Simulation summary

CdHfO3 in R-3 by MACE-MPA-0 (machine-learned potential) -> volume 13.5 Å³ per atom
FePd3 in I4/mmm by MACE-MPA-0 (machine-learned potential) -> lowest optical phonon at the zone centre (negative if imaginary) 130.2 cm⁻¹
C2H6Br5SeTa in Cmc21, -0.8% biaxial strain in the (100) plane by rVV10 (remark: doubtful) -> electron effective mass 3.77 electron masses
Ni3S in C2/m by PBEsol+DMFT -> largest lasting moment of a d shell in the paramagnet 0.182 μB, largest instantaneous moment of a d shell 1.025 μB, mass enhancement of the quasiparticles 1.716
C10H2F4O2Te in P-1 by rVV10 (remark: doubtful) -> hole mass (harmonic mean over directions) 5.072 m_e
Cu2InGaS4 in I-42m, at 3 gigapascals by HSE06 -> change in volume -4.247 %
NbW3Se5Te3 in P3m1 by r2SCAN+rVV10 -> lattice constant a 3.424 Å, lattice constant c 26.96 Å, density 8.626 g/cm³, mean distance to the nearest neighbour 2.600 Å, shortest distance from Se to its first shell of neighbours 2.546 Å, longest distance from Se to its first shell of neighbours 2.569 Å
Mg5NiIn in P4/mmm, (001)-plane biaxial strain: -1.5% by LDA -> calculated band gap 0.00 eV
Mg2Zn3S4Te in R3m by PET-OMAD-S (machine-learned potential) -> formation energy -0.87 eV per atom
NaAg3HfTe4 in P-43m by PBEsol -> calculated band gap 1.58 eV
HgSiSe in P3m1, at 2 gigapascals by WC -> volume 20.6 Å³ per atom
InGa2 in I4/mmm, under uniaxial strain of +2% in the [100] direction by r2SCAN (remark: doubtful: the k-mesh, or the interpolation on it, may be too coarse) -> density of states within about 0.2 eV of the Fermi level 0.360 states/eV per atom, mean Fermi velocity 12.44 10⁵ m/s, energy relative to the unstrained cell 1.742 meV/atom, uniaxial stress, positive in tension 0.853 GPa
Sc5Ru4In in P4/mmm by r2SCAN+SOC -> formation energy -0.63 eV per atom
NiAgCu6 in P2/m, at 7.5 gigapascals by r2SCAN -> volume 11.6 Å³ per atom
TiSnS2Se2 in Cm, uniaxially strained by -2.4% along [010], zero transverse strain by rev-vdW-DF2 -> density of states within about 0.2 eV of the Fermi level 0.199 states/eV per atom
Ca2ZnO3 in Immm by PBEsol -> lowest optical phonon at the zone centre (negative if imaginary) -119.8 cm⁻¹, mean electronic relative permittivity 4.376, long-wavelength refractive index (mean over directions) 2.092
Pd2NiSi4 in C2/m, under uniaxial strain of +0.8% in the [100] direction by HSE06 -> density of states within about 0.2 eV of the Fermi level 0.265 states/eV per atom, energy relative to the unstrained cell 0.304 meV/atom, uniaxial stress, positive in tension 0.741 GPa
C10H16N4O4 in P21/c, at 3 gigapascals by DSH -> calculated smallest direct gap 6.870 eV
V2CSb in P63/mmc, (0001)-plane biaxial strain: +1.5% by v2-sregTM -> density of states within about 0.2 eV of the Fermi level 0.960 states/eV per atom
B2 MgLa by HSE06 -> bulk modulus 34 GPa
HfTiPt9In in I4/mmm, at 8 GPa by SCAN -> density of states within about 0.4 eV of the Fermi level 0.362 states/eV per atom
VSi2C3 in Cmc21 by PBEsol -> formation energy 0.02 eV per atom
Sc2NbAs3 in I4/mmm by LDA -> calculated band gap 0.00 eV
InBPSb in P3m1 by QSGW -> calculated band gap 1.02 eV